At the ωB97M-V/SMD//B3LYP-D4 level, the cleavage of the Si–N bond of the silicon nitride cluster model Si(NH2)2(OH)-NHSiH3 by H3PO4 in aqueous solution (no additional explicit H2O molecules, 1 mol/L etchant, associative route) (remark: this method missed its lab check; the change with temperature is unreliable; probably overstates the barrier, as another protonated group would leave first; ωB97M-V's Si-N barriers are far below those from measured etch rates) shows a Gibbs energy barrier at 80 °C (largest rise from the reactants or any minimum reached first) of 41.2 kJ/mol, a log10 of the Eyring rate per bond in s⁻¹ (80 °C, 1 mol/L of etchant) of 6.8, a Gibbs energy barrier at 160 °C (largest rise from the reactants or any minimum reached first) of 42.2 kJ/mol and a log10 of the Eyring rate per bond in s⁻¹ (160 °C, 1 mol/L of etchant) of 7.9.

According to ωB97M-V/SMD//B3LYP-D4, the oxidation of the Ge–Si bond in GeH(SiH3)(OH)-SiH3 (a cluster model of SiGe) by aqueous H2O2 in the presence of NH3 (multi-step oxidation pathway, 3 extra explicit waters, 1 mol L⁻¹ pre-associated etchant) (remark: this method missed its lab check; the change with temperature is unreliable; ωB97M-V's barriers for Ge and SiGe are far above those from measured etch rates) has a Gibbs energy barrier at 80 °C (largest rise from the reactants or any minimum reached first) of 76.6 kJ/mol and a log10 of the Eyring rate per bond in s⁻¹ (80 °C, 1 mol/L of preassociated etchant) of 1.5.

According to ωB97M-V/SMD//B3LYP-D4, the aqueous oxidation of the Si-Si bond of SiH(OSiH3)(SiH3)-SiH3 (a cluster model of silicon's native oxide) by peracetic acid with HF (multi-step oxidation pathway, 3 extra explicit waters, 1 mol L⁻¹ pre-associated etchant) (remark: this method missed its lab check; the change with temperature is unreliable) has a Gibbs energy barrier at 80 °C (largest rise from the reactants or any minimum reached first) of 103.6 kJ/mol and a log10 of the Eyring rate per bond in s⁻¹ (80 °C, 1 mol/L of preassociated etchant) of -2.5.

At the ωB97M-V/SMD//B3LYP-D4 level, the aqueous cleavage of the Si-N bond of SiF2-NH in the ring SiF2NH(SiH2NH) (a cluster model of silicon nitride) by OH⁻ (3 further explicit waters, etchant at 1 mol/L, associative path) (remark: this method missed its lab check; the change with temperature is unreliable; ωB97M-V's Si-N barriers are far below those from measured etch rates) shows a Gibbs energy barrier at 80 °C (largest rise from the reactants or any minimum reached first) of 47.0 kJ/mol and a log10 of the Eyring rate per bond in s⁻¹ (80 °C, 1 mol/L of etchant) of 5.9.

At the ωB97M-V/SMD//B3LYP-D4 level, the aqueous cleavage of the Si-O bond of SiF3-OGa(OH)2(H2O) (a cluster model of a silicate of Ga) by water (3 further explicit waters, in pure water, associative path) (remark: this method missed its lab check; the change with temperature is unreliable; the metal has fewer neighbors than in many solids, so may react far more easily than its film; the metal may hold too few waters; forms with a further bridge, which can be much lower, were left out) shows a Gibbs energy barrier at 80 °C (largest rise from the reactants or any minimum reached first) of 38.7 kJ/mol, a log10 of the Eyring rate per bond in s⁻¹ (80 °C, in pure water) of 7.1, a Gibbs energy barrier at 160 °C (largest rise from the reactants or any minimum reached first) of 48.8 kJ/mol and a log10 of the Eyring rate per bond in s⁻¹ (160 °C, in pure water) of 7.1.

According to ωB97M-V/SMD//B3LYP-D4, the aqueous cleavage of the Ge-Si bond of GeH2(SiH3)-SiH3 (a cluster model of SiGe) by HF (4 further explicit waters, etchant at 1 mol/L, direct path with no adduct) (remark: this method missed its lab check; the change with temperature is unreliable; ωB97M-V's barriers for Ge and SiGe are far above those from measured etch rates) has a Gibbs energy barrier at 80 °C (largest rise from the reactants or any minimum reached first) of 180.8 kJ/mol and a log10 of the Eyring rate per bond in s⁻¹ (80 °C, 1 mol/L of etchant) of -13.9.

At the ωB97M-V/SMD//B3LYP-D4 level, the aqueous cleavage of the Al-O bond of [Al(OH)3-OSi(OH)3]⁻ (a cluster model of a silicate of Al) by water (hydrolysis pathway, in pure water, 3 extra water molecules treated explicitly) (remark: this method missed its lab check; the change with temperature is unreliable; the metal has fewer neighbors than in many solids, so may react far more easily than its film; the metal may hold too few waters; ωB97M-V's barriers on metals are below measured ones; forms with a further bridge, which can be much lower, were left out) shows a Gibbs energy barrier at 80 °C (largest rise from the reactants or any minimum reached first) of 65.4 kJ/mol, a log10 of the Eyring rate per bond in s⁻¹ (80 °C, in pure water) of 3.2, a Gibbs energy barrier at 160 °C (largest rise from the reactants or any minimum reached first) of 80.7 kJ/mol and a log10 of the Eyring rate per bond in s⁻¹ (160 °C, in pure water) of 3.2.

According to ωB97M-V/SMD//B3LYP-D4, hydrolytic Si–N scission by the acid H3O⁺(aq) in a Si(NH2)3-NH2 cluster representing silicon nitride (extra explicit waters: 2, etchant: 1 M, mechanism: associative) (remark: this method missed its lab check; the change with temperature is unreliable; ωB97M-V's Si-N barriers are far below those from measured etch rates) has a Gibbs energy barrier at 80 °C (largest rise from the reactants or any minimum reached first) of 33.6 kJ/mol, a log10 of the Eyring rate per bond in s⁻¹ (80 °C, 1 mol/L of etchant) of 7.9, a Gibbs energy barrier at 160 °C (largest rise from the reactants or any minimum reached first) of 32.2 kJ/mol and a log10 of the Eyring rate per bond in s⁻¹ (160 °C, 1 mol/L of etchant) of 9.1.

According to ωB97M-V/SMD//B3LYP-D4, the attack of OH⁻, accompanied by N(CH3)4⁺, that cleaves the Ge–Si bond of GeH3-SiH3 (a molecular model of SiGe) in water (adduct-free direct pathway, 1 M etchant as a preformed complex, 3 added explicit waters) (remark: this method missed its lab check; the change with temperature is unreliable; ωB97M-V's barriers for Ge and SiGe are far above those from measured etch rates) has a Gibbs energy barrier at 80 °C (largest rise from the reactants or any minimum reached first) of 117.5 kJ/mol and a log10 of the Eyring rate per bond in s⁻¹ (80 °C, 1 mol/L of preassociated etchant) of -4.5.

At the ωB97M-V/SMD//B3LYP-D4 level, the Si–N scission of a water-solvated silicon nitride cluster (Si(OH)3-N(SiH3)2) by H3PO4 in combination with the H3O⁺ cation (3 additional explicit water molecules, 1 M preassociated etchant, associative pathway) (remark: this method missed its lab check; the change with temperature is unreliable; ωB97M-V's Si-N barriers are far below those from measured etch rates) shows a Gibbs energy barrier at 80 °C (largest rise from the reactants or any minimum reached first) of 70.1 kJ/mol, a log10 of the Eyring rate per bond in s⁻¹ (80 °C, 1 mol/L of preassociated etchant) of 2.5, a Gibbs energy barrier at 160 °C (largest rise from the reactants or any minimum reached first) of 87.6 kJ/mol and a log10 of the Eyring rate per bond in s⁻¹ (160 °C, 1 mol/L of preassociated etchant) of 2.4.

At the ωB97M-V/SMD//B3LYP-D4 level, the aqueous cleavage of the Ge-Si bond of GeH(SiH3)2-SiH3 (a cluster model of SiGe) by F⁻ with NH4⁺ (3 further explicit waters, etchant at 1 mol/L, its parts already together, direct path with no adduct) (remark: this method missed its lab check; the change with temperature is unreliable; ωB97M-V's barriers for Ge and SiGe are far above those from measured etch rates) shows a Gibbs energy barrier at 80 °C (largest rise from the reactants or any minimum reached first) of 184.0 kJ/mol and a log10 of the Eyring rate per bond in s⁻¹ (80 °C, 1 mol/L of preassociated etchant) of -14.4.

At the ωB97M-V/SMD//B3LYP-D4 level, the aqueous oxidation of the Si-Si bond of SiH(OH)-SiH2 in the ring SiH(OH)(SiH2)5 (a cluster model of amorphous silicon) by HO2⁻ (3 further explicit waters, etchant at 1 mol/L, multistep oxidation) (remark: this method missed its lab check; the change with temperature is unreliable) shows a Gibbs energy barrier at 80 °C (largest rise from the reactants or any minimum reached first) of 31.5 kJ/mol and a log10 of the Eyring rate per bond in s⁻¹ (80 °C, 1 mol/L of etchant) of 8.2.

At the ωB97M-V/SMD//B3LYP-D4 level, hydrolysis of the Si-N bond of Si(NH2)2-NH in ring Si(NH2)2NH(SiH2NH)3, a cluster model of silicon nitride, in water (in neat water with 3 additional explicit waters, associative route) (remark: this method missed its lab check; the change with temperature is unreliable; ωB97M-V's Si-N barriers are far below those from measured etch rates) shows a Gibbs energy barrier at 80 °C (largest rise from the reactants or any minimum reached first) of 95.1 kJ/mol, a log10 of the Eyring rate per bond in s⁻¹ (80 °C, in pure water) of -1.2, a Gibbs energy barrier at 160 °C (largest rise from the reactants or any minimum reached first) of 110.0 kJ/mol and a log10 of the Eyring rate per bond in s⁻¹ (160 °C, in pure water) of -0.3.

At the ωB97M-V/SMD//B3LYP-D4 level, the aqueous oxidation of the Si-Si bond of SiF3-SiH2SiH3 (a cluster model of silicon) by peracetic acid (3 further explicit waters, etchant at 1 mol/L, multistep oxidation) (remark: this method missed its lab check; the change with temperature is unreliable) shows a Gibbs energy barrier at 80 °C (largest rise from the reactants or any minimum reached first) of 58.1 kJ/mol and a log10 of the Eyring rate per bond in s⁻¹ (80 °C, 1 mol/L of etchant) of 4.3.

At the ωB97M-V/SMD//B3LYP-D4 level, the aqueous oxidation of the Ge-Si bond of Ge(OH)-Si at a corner of a ten-atom cage cut from silicon and capped with H, as on a (111) face, with Si elsewhere (a cluster model of SiGe) by H2O2 (extra explicit H2O: 3, etchant: 1 mol/L, reaction type: multistep oxidation) (remark: this method missed its lab check; the change with temperature is unreliable; ωB97M-V's barriers for Ge and SiGe are far above those from measured etch rates) shows a Gibbs energy barrier at 80 °C (largest rise from the reactants or any minimum reached first) of 97.0 kJ/mol and a log10 of the Eyring rate per bond in s⁻¹ (80 °C, 1 mol/L of etchant) of -1.5.

According to ωB97M-V/SMD//B3LYP-D4, H3PO4-assisted hydrolysis of the Si–O bond in Si(OH)3–OPO(OH)2 (PSG cluster model) in aqueous solution (extra explicit waters: 3, etchant: 1 M, mechanism: associative) (remark: this method missed its lab check; the change with temperature is unreliable) has a Gibbs energy barrier at 80 °C (largest rise from the reactants or any minimum reached first) of 48.9 kJ/mol and a log10 of the Eyring rate per bond in s⁻¹ (80 °C, 1 mol/L of etchant) of 5.6.